{"compound": "a-GaZnO (Ga:Zn = 1:2)", "system": "Zn atom (bonded to 4 O at 1.86 to 2.11 Å), quenched structure 5, no defects", "method": "LAK on r2SCAN geometries", "remark": "such values missed their lab check; a learned potential made the glass", "⁶⁷Zn quadrupole coupling C_Q (eQV_zz/h) [MHz]": 34.3}
{"compound": "amorphous In-Ga-Zn oxide (In:Ga:Zn = 1:2:1)", "system": "Zn atom (bonded to 4 O; 3.72 Å from the defect) at an O vacancy holding two H (charge +2; as one H on metal and a hydroxyl; the missing O was bonded to 1 In, 1 Ga and 1 Zn; nearest metals Zn at 1.9 Å, Ga at 2.1 Å, In at 2.9 Å, Ga at 3.3 Å and Ga at 3.3 Å)", "method": "r2SCAN", "remark": "such values missed their lab check; a learned potential made the glass", "⁶⁷Zn quadrupole coupling C_Q (eQV_zz/h) [MHz]": 43.9, "quadrupolar asymmetry": 0.47}
{"compound": "amorphous In-Ga-Zn oxide (In:Ga:Zn = 2:1:3)", "system": "Zn atom (bonded to 4 O at 1.86 to 2.05 Å), defect-free, quenched sample 4", "method": "LAK on r2SCAN geometries", "remark": "such values missed their lab check; a learned potential made the glass", "⁶⁷Zn quadrupole coupling C_Q (eQV_zz/h) [MHz]": 26.8}
{"compound": "a-InZnO (In:Zn = 1:2)", "system": "Zn atom (bonded to 4 O; to 5 O without the defect; 2.98 Å from the defect) at interstitial H (charge +1; as a hydroxyl; nearest metals Zn at 2.3 Å, In at 2.7 Å, Zn at 2.8 Å, In at 2.9 Å and Zn at 3.0 Å)", "method": "LAK on r2SCAN geometries", "remark": "such values missed their lab check; a learned potential made the glass; includes a lasting rearrangement of the glass", "⁶⁷Zn quadrupole coupling C_Q (eQV_zz/h) [MHz]": 13.1}
{"compound": "a-GaZnO (Ga:Zn = 1:1)", "system": "Zn atom (bonded to 3 O; 2.98 Å from the defect) at an O vacancy (charge +2; the missing O was bonded to 2 Ga and 1 Zn; nearest metals Ga at 3.0 Å, Zn at 3.0 Å, Ga at 3.0 Å, Ga at 3.0 Å and Ga at 3.7 Å)", "method": "LAK on r2SCAN geometries", "remark": "such values missed their lab check; a learned potential made the glass; includes a lasting rearrangement of the glass", "⁶⁷Zn quadrupole coupling C_Q (eQV_zz/h) [MHz]": 45.1}
{"compound": "amorphous Ga-Zn oxide (Ga:Zn = 1:5)", "system": "Zn atom (neighbours O at 1.97, 2.01 and 2.07 Å; H at 1.62 Å; nearest metal Zn at 2.82 Å; 1.62 Å from the defect) at interstitial H (charge -1; as H on metal; nearest metals Zn at 1.6 Å, Zn at 1.7 Å, Zn at 2.5 Å, Zn at 3.0 Å and Ga at 3.0 Å)", "method": "r2SCAN", "remark": "such values missed their lab check; a learned potential made the glass; usually not the lowest form at this charge; includes a lasting rearrangement of the glass", "⁶⁷Zn quadrupole coupling C_Q (eQV_zz/h) [MHz]": -16.7, "quadrupolar asymmetry": 0.73}
{"compound": "amorphous multicomponent oxide with In, Ga and Zn cations in a mole ratio of 1:3:6", "system": "Zn atom (bonded to 5 O at 1.96 to 2.28 Å), quenched structure 6, no defects", "method": "LAK on r2SCAN geometries", "remark": "such values missed their lab check; a learned potential made the glass; the sign means little, as η is near 1", "⁶⁷Zn quadrupole coupling C_Q (eQV_zz/h) [MHz]": 16.0}
{"compound": "amorphous multicomponent oxide with In, Ga and Zn cations in a mole ratio of 2:1:1", "system": "Zn atom (bonded to 4 O; to 5 O without the defect; 2.92 Å from the defect) at an O vacancy (charge +2; the missing O was bonded to 3 In and 1 Zn; nearest metals In at 2.2 Å, In at 2.4 Å, In at 2.4 Å, Zn at 2.9 Å and Ga at 3.5 Å)", "method": "LAK on r2SCAN geometries", "remark": "such values missed their lab check; a learned potential made the glass; includes a lasting rearrangement of the glass", "⁶⁷Zn quadrupole coupling C_Q (eQV_zz/h) [MHz]": 12.7}
{"compound": "a-GaZnO (Ga:Zn = 2:1)", "system": "Zn atom (bonded to 4 O at 1.96 to 2.06 Å), quenched structure 7, no defects", "method": "r2SCAN with semicore states", "remark": "such values missed their lab check; a learned potential made the glass", "⁶⁷Zn quadrupole coupling C_Q (eQV_zz/h) [MHz]": 13.7}
{"compound": "amorphous multicomponent oxide with In, Ga and Zn cations in a mole ratio of 5:1:3", "system": "Zn atom (bonded to 4 O; 3.48 Å from the defect) at interstitial H (charge -1; as a hydroxyl; nearest metals Zn at 2.6 Å, Zn at 2.6 Å, In at 2.6 Å, In at 2.6 Å and Ga at 2.7 Å)", "method": "r2SCAN", "remark": "such values missed their lab check; a learned potential made the glass; metals trap two of the electrons, and in HSE06 such forms are almost never as stable as charge +1; includes a lasting rearrangement of the glass", "⁶⁷Zn quadrupole coupling C_Q (eQV_zz/h) [MHz]": -8.8, "quadrupolar asymmetry": 0.51}
{"compound": "a-InZnO (In:Zn = 1:5)", "system": "Zn atom (neighbours O at 2.00, 2.02 and 2.08 Å; H at 1.67 Å; nearest metal Zn at 2.58 Å; 1.67 Å from the defect) at an O vacancy holding one H (charge -1; as H on metal; the missing O was bonded to 4 Zn; nearest metals Zn at 1.7 Å, Zn at 1.8 Å, Zn at 1.9 Å, Zn at 2.1 Å and Zn at 3.2 Å)", "method": "LAK on r2SCAN geometries", "remark": "such values missed their lab check; a learned potential made the glass; it may ionize in a larger cell; metals trap two of the electrons, and in HSE06 such forms are almost never as stable as charge +1", "⁶⁷Zn quadrupole coupling C_Q (eQV_zz/h) [MHz]": -9.4, "quadrupolar asymmetry": 0.47}
{"compound": "amorphous multicomponent oxide with In, Ga and Zn cations in a mole ratio of 2:3:1", "system": "Zn atom (bonded to 4 O; to 5 O without the defect; 3.92 Å from the defect) at interstitial H (charge -1; as H on metal; nearest metals Ga at 1.9 Å, In at 1.9 Å, Ga at 3.0 Å, Ga at 3.2 Å and Ga at 3.3 Å)", "method": "HSE06 on r2SCAN geometries", "remark": "such values missed their lab check; a learned potential made the glass; usually not the lowest form at this charge", "⁶⁷Zn quadrupole coupling C_Q (eQV_zz/h) [MHz]": -24.2}